Simulation summary

compound, space group, case, method, remark, result
cubic Sc2O3, Ia-3, interstitial Co, DD-RSH-CAM, a lower state may be missing; a charge may not be stable; this method missed its lab check, lowest stable charge state -3 e
silyl-transfer reaction HfI4 + SiHCl3 → Hf(SiCl3)I3 + HI in the gas phase, -, -, transition-state theory with Eckart tunneling on PW6B95-D3(BJ)//ωB97X-D3(BJ), not checked against measurements, log10 of the bimolecular rate constant in cm³/(molecule·s) at 100 °C (high-pressure limit) -37.2; log10 of the bimolecular rate constant in cm³/(molecule·s) at 200 °C (high-pressure limit) -32.4; log10 of the bimolecular rate constant in cm³/(molecule·s) at 300 °C (high-pressure limit) -29.3; log10 of the bimolecular rate constant in cm³/(molecule·s) at 400 °C (high-pressure limit) -27.1
CaCuSn, Imm2, "r2SCAN structure, axes a < c < b", LAK, -, ballistic conductance per unit area across the (111) plane 0.349 ×10¹⁵ S/m²
O vacancy near the interface of amorphous Al2O3 on bixbyite In2O3(001), -, "3.1 Å into the amorphous Al2O3 from interface 2, at a site bonded to 3 Al", TASK, one site in one model; one charge is only metastable; not converged with the cell's size; a lower structure may be missing; the same calculation in HSE06 missed its lab check, ε(+2/+1) relative to the valence band maximum of bixbyite In2O3 3.91 eV; ε(+2/0) relative to the valence band maximum of bixbyite In2O3 3.28 eV
grain boundary diffusion of Cl along the Σ5 (210)[001] symmetric tilt grain boundary in fcc Au, -, -, GGA-PBEsol, the same calculation in r2SCAN missed its lab check; may depend on the cell's width, "activation energy for migration of the Cl–vacancy pair on Au sites along [1-20] 0.92 eV; E_m(Cl_i) along [001], interstitial or interstitialcy 0.56 eV; E_m(Cl_i) along [1-20], interstitial or interstitialcy 0.53 eV"
"free-standing Hf0.5Zr0.5O2 slab (parent phase: polar orthorhombic Pca21, orientation: (001), cation layers: 6)", -, "polar axis c, Hf and Zr in alternate planes, 1×2 cell, with 2 × (OH⁻ added on the positive face and H⁺ added on the negative face), doped with 1 Ce for Hf per 53 Å² cell, dopants in the middle layers", LDA on r2SCAN+rVV10 geometries, not checked against measurements, "Ce incorporation energy per Ce (fluorite CeO2 in, monoclinic HfO2 out) 0.434 eV per Ce"
ordered Hf0.5Zr0.5O2, Pc, "vacancy-hydrogen pair (V(O)–H(i)), on the O site with 2 Hf + 2 Zr neighbours at a mean 2.19 Å, net spin 1 μB at charge 0 and 0 μB at charge -1, in a metastable form at charge 0", DD-r2SCAN, one charge is never the lowest (negative U); one vibration describes it poorly; such values missed their lab check, "Huang–Rhys factor on the q = 0 potential energy surface, starting from the q = -1 structure 27; ħω_eff, charge state q = 0, along the 0/-1 configuration coordinate 34 meV; Huang–Rhys factor on the q = -1 potential energy surface, starting from the q = 0 structure 23; ħω_eff, charge state q = -1, along the 0/-1 configuration coordinate 35 meV"
diffusion of the pair of substitutional Ti and a vacancy on Al sites along the Σ3 (111)[1-10] symmetric tilt grain boundary in CsCl-type RhAl, -, -, RPBE, not checked against measurements, "barrier height for diffusive migration along [1-10] 2.42 eV; barrier height for diffusive migration along [11-2] 2.42 eV; excess migration barrier over bulk for the easiest direction -0.20 eV; migration barrier in the easiest direction minus the bulk's, plus the segregation energy -1.18 eV"
tetragonal rutile tin dioxide, -, "nickel on the tin site (NiSn), net spin 1 μB at charge +1 and 0 μB at charge 0", HISS, -, offset ΔQ of the potential energy curve minima for charge states +1 and 0 2.99 amu^½ Å; largest single-atom relaxation between charge states +1 and 0 0.15 Å
"fluorinated (0001)-oriented alpha-phase Al2O3, fluorine areal density 10.2×10¹⁴ cm⁻²", -, "ligand transfer F* + Sn(acac)2 → acac* + SnF(acac), which hands acac to a top Al atom (originally bonded to 2 O and 2 F), 1.37 nm² cell", ωB97M-V//r2SCAN+rVV10, r2SCAN+rVV10 missed its lab check on barriers; a lower path may exist; a more strongly bound state lies off this path; the saddle covers only part of the step; the saddle may be that of another motion; the starting site has a lower form, "highest overall barrier between any state and a later state, with the desorption step counted 1.07 eV"
Rh, Fm-3m, "randomly placed Mg atoms on Rh sites, 12.0 per 100 lattice sites", GGA-PBEsol, -, typical d_NN(Mg–Mg) 2.80 Å; typical interatomic distance from magnesium to the closest rhodium atom 2.66 Å; typical d_NN(Rh–Rh) 2.64 Å
product complex of the gas-phase abstraction Ru(Me-amd)2(CO)2 + OH → Ru(CH3NC(CH3)NCH2)(Me-amd)(CO)2 + H2O, -, "doublet; Me-amd: N,N'-dimethylacetamidinate", PW6B95-D3(BJ)//ωB97X-D3(BJ), not checked against measurements, relative enthalpy at 298 K (vs. separated reactants) -159.3 kJ mol⁻¹
rutile germanium dioxide, -, "nitrogen on the oxygen site (NO), net spin 1 μB at charge +2 and 0 μB at charge +1, in a metastable form at charge +2", HSE06, one charge is never the lowest (negative U), (+/2+) defect level above the top of the valence band 0.57 eV; (+/2+) defect level below the bottom of the conduction band 3.21 eV
zircon-type ZrSiO4, -, "aluminum-hydrogen pair (Al(Si)–H(i)), in its lowest form at each charge", HSEsol, the pair may not be bound; not checked against measurements, "V_rel (q = -2, E_F = VBM) 8.6 Å3; relaxation volume in charge state -2 with the Fermi level at the conduction band minimum 0.5 Å3; change in formation energy per unit tensile biaxial strain in the (001) plane for charge state -2 with the Fermi level at the valence band maximum -27 meV/%; strain sensitivity of the defect formation energy under [100] uniaxial tensile stress, signed minimum over orientations (q = -2, Fermi level at VBM) -23 meV/%; max. dE_f/dε over orientations (uniaxial stress ∥ [100], tensile ε > 0, q = -2, E_F = E_VBM) -2 meV/%"
Ni in the core of the Σ5 (001) CSL twist boundary in bcc Mo, -, 1.01 solute atoms per nm², r²SCAN, this method missed its lab check, "segregation energy at the most favorable segregation site, referenced to the lowest-energy bulk Mo site (negative means segregation is favorable) -1.27 eV"
SiH2Cl2 adsorbed at the bare (110) facet of IrO2, -, "coverage 0.83 per nm², reacted: split into SiHCl (on Ir and O), H (on O) and Cl (on Ir), 1 Si-H and 1 Si-Cl bonds opened", r2SCAN+rVV10, this method missed its lab check; the thin slab distorts; other products may be lower, "energy of reactive adsorption from the gas phase, negative for exothermic adsorption -4.97 eV"
a single Bi adatom on bare GaN(10-10), -, -, HSE06+D3(BJ)//r2SCAN+rVV10, the same calculation in r2SCAN+rVV10 missed its lab check on metal adatoms, adsorption energy referenced to the isolated gas-phase atom (negative if bound) -2.302 eV
gaseous PCl2(OSiMe3), -, name: dichloro(trimethylsiloxy)phosphine, binary-encounter-Bethe (BEB) theory on G0W0 levels//ωB97X-D3(BJ), this method missed its lab check, peak total electron-impact ionisation cross-section 24.2 Å²
tungsten mononitride, Pm-3m, "S bound to the W vacancy, S next to 3 W and 3 N, host N displaced off the lattice sites", r²SCAN, -, partial charge on sulfur from Bader analysis -0.81 e; Bader atomic volume of sulfur 17.1 Å3
rearranged OH-terminated amorphous InGaZnO4 after adsorption of 5.2 HCl/nm², -, 1.16 nm² cell, r2SCAN+rVV10, "a rebuilt layer, which a real surface needn't reach; from a provisional projection; one patch of a glass that a learned potential made", "mean ICOHP per intact In–O back bond in the modified surface, surface In carrying 1 added Cl -3.49 eV"
"bare CoSi2(111), ending in a Si-Co-Si trilayer", -, "ordered monolayer of the amine C4H11N (R-NH2 → RNH2*, R = butyl), 3.28 molecules per nm², 2 per cell", rev-vdW-DF2, this kind of calculation missed its lab check; such changes were mostly too negative; not every molecule is bonded to the surface, work function shift ΔΦ on coating -2.14 eV
bare anatase TiO2(101), -, "C atom (bonded to H and 2 C) of intact adsorbed hexafluoroacetylacetone (enol), coverage 0.86 per nm²", r2SCAN ΔSCF on r2SCAN+rVV10 geometries, "its lab check passed, but had no case like this; at best metastable, as a reacted form is lower", "C 1s BE (vs. E_vac of the adsorbate-free surface, one-point calibration to experiment) 289.77 eV"
bare GaSb(110), -, "etch step Br2(g) → 2 Br (each on 1 Ga) (Br2 breaking its Br-Br bond), 1.58 nm² cell", HSE06-D3(BJ)//r2SCAN+rVV10, "its k-points omit Γ, so the gap may be too wide", "calculated band gap of the thin slab before the reaction step, including surface states 1.67 eV; HOMO level of the slab before the etch step (E_vac = 0) -5.24 eV; slab conduction band minimum (CBM) including surface states, relative to vacuum, before reaction -3.57 eV"
amorphous Ga-Zn oxide (Ga:Zn = 1:5), -, "Zn atom (with a share of the trapped electrons; neighbours O at 1.95, 2.01 and 2.09 Å; nearest metal Ga at 2.54 Å; 1.67 Å from the defect) at an O vacancy with one H 2.1 Å away (charge -1; as H on metal; the missing O was bonded to 1 Ga and 2 Zn; the metals nearest to the vacant site are Ga at 1.4 Å, Zn at 1.7 Å, Zn at 1.7 Å, Zn at 2.9 Å and Ga at 3.2 Å)", LAK on r2SCAN geometries, "such values missed their lab check; a learned potential made the glass; metals trap two of the electrons, and in HSE06 such forms are almost never as stable as charge +1", ⁶⁷Zn NMR quadrupolar coupling parameter C_Q -16.3 MHz; quadrupole asymmetry parameter η 0.81
WZ Al0.86Sc0.14N(0001) between (0001)-oriented titanium plates with no voltage across them, -, "8 cation planes thick, ordered alloy with zigzag chains of the rarer cation, hcp Ti strained to fit the film, single domain", r2SCAN+rVV10, not checked against measurements, lower principal value of the electrode's lattice-mismatch strain when fitted to the film (positive if stretched) -4.7 %; maximum in-plane principal strain applied to the electrode to match the film (positive for tension) -4.4 %
"WF6 adsorbed on GaAs(110), with one OH on each top Ga and one H on each top As", -, "coverage 0.74 per nm², intact", HSE06-D3//r2SCAN+rVV10, "not checked against measurements; the surface is metastable, as it has a lower form; at best metastable, as a reacted form is lower in r2SCAN+rVV10", "electronic adsorption energy ΔE_ads, exothermic negative -1.09 eV"
2H-tungsten diselenide, -, "nitrogen on the selenium site (NSe), 2H polytype, at the measured lattice, charge 0, C3v symmetry, local vibrational mode: the 3rd highest of 3, mostly of atoms other than the defect's N, in a phonon gap", HSE06, "its lab check passed, but had no case like this", mode frequency (harmonic) 162 cm⁻¹
a bilayer of HfSSe (S-Hf-Se from the bottom) in AbC BcA stacking, -, "sites lettered from the bottom, anions in capitals", r2SCAN+rVV10, not checked against measurements, vacuum-aligned VBM at Γ (upper-side vacuum) -6.151 eV; layer-projected weight of the valence band maximum (VBM) on layer 1 from the bottom 11 %; layer-projected weight of the valence band maximum (VBM) on layer 2 from the bottom 89 %; CBM energy at the M point referenced to the top-surface vacuum level -5.159 eV; contribution of layer 1 from the bottom to the conduction band minimum 65 %; contribution of layer 2 from the bottom to the conduction band minimum 35 %
(111) surface of BaF2, -, "reaction Ba(C2H5)* + F* → Ba vacancy + BaF(C2H5)(g) at a top Ba atom (originally bonded to 7 F), 1.48 nm² cell", RPBE//r2SCAN+rVV10, not checked against measurements, energy required for desorption of the etch product 3.72 eV
4H-SiC, P63mc, "vanadium (V, which isn't a vacancy) on Si's site next to interstitial F, 4H polytype, charge -2, spin 1, on the hexagonal site of Si, about Cs symmetry, nucleus: Si with 4 C at 1.81 to 1.91 Å, 3.1 Å from the atom with the most spin, mean of 2 alike", HSE06, the isotropic part lacks core polarization, ²⁹Si HFC A_xx (principal value of smallest magnitude) -9.33 MHz; intermediate-magnitude principal value of the ²⁹Si hyperfine tensor -9.43 MHz; silicon-29 hyperfine interaction along the principal axis of strongest coupling -11.5 MHz
aluminum nitride, -, "boron-vacancy pair (BAl–VAl), charge -1, spin 1, about C1 symmetry, nucleus: Al with 4 N at 1.88 to 1.94 Å, 1.94 Å from the atom with the most spin", HSE06, the isotropic part lacks core polarization, isotropic component of the aluminum-27 hyperfine interaction -13.9 MHz; ²⁷Al anisotropic hyperfine constant b (A∥ = a + 2b) 0.36 MHz
GaS multilayer of 4 layers stacked AbbA-CaaC-BccB-CbbC, -, "sites lettered from the bottom, anions in capitals", optB86b-vdW, not checked against measurements, valence band edge E_v relative to the vacuum above the top surface -5.889 eV; energy of the conduction band bottom with the top-side vacuum level set to zero -4.089 eV